First-principles data

| Compound | Symmetry | Case | Functional | Remark | ¹¹B Fermi contact term A_iso [MHz] | ¹¹B anisotropic hyperfine constant b (A∥ = a + 2b) [MHz] |
|---|---|---|---|---|---|---|
| BN | #216 | boron-site copper, charge -1, spin 1/2, about Cs symmetry, nucleus: B with 4 N at 1.51 to 1.59 Å, 2.58 Å from the atom with the most spin, mean of 2 alike, the lower in isotropic coupling's size of 2 such | HSE | in a test radical the isotropic part was over 25% off the all-electron value | -2.94 | 1.00 |